Simulation summary

formula, space group, case, theory, remark, result, measured
Be3CdZn3Te7, R3m, -, DFT-PBEsol, -, effective mass of electrons 0.14 m_0, -
Rh2O3(II)-type Ga2O3, -, -, evGW0@PBEsol, -, calculated electronic band gap 4.53 eV, "Ga2O3 (monoclinic, C2/m): band gap 4.9 eV"
Ti4Pt, R-3m, -, DFT-PBEsol, -, mean atomic volume 15.6 Å^3/atom, -
Ti3Ta3Al2C4, P3m1, -, GAM, -, calculated electronic band gap 0.00 eV, -
MnP-type WP, Pnma, "under biaxial strain of +2% in the (010) plane, other dimensions fixed", hybrid DFT (HSE06), without LO-TO splitting, highest Γ-point phonon frequency 408 cm⁻¹, -
SnGe3S4, Pm, (001)-plane biaxial strain: -1.2%, r²SCAN+rVV10, -, lattice constant a 4.379 Å; cell parameter along the b axis 3.650 Å; lattice constant c 10.78 Å; ρ_calc 4.482 g/cc; mean nearest-neighbour distance 2.447 Å; d_min(Sn–first shell) 2.599 Å, -
ScHfIrPd, F-43m, -, rSCAN, -, electronic density of states near the Fermi level (within about 0.2 eV) 0.609 states/eV per atom; average Fermi velocity 4.792 10⁵ m/s, -
Sn3TaC, Pm-3m, -, DFT (r2SCAN), without LO-TO splitting, highest Γ-point phonon frequency 393 cm⁻¹, -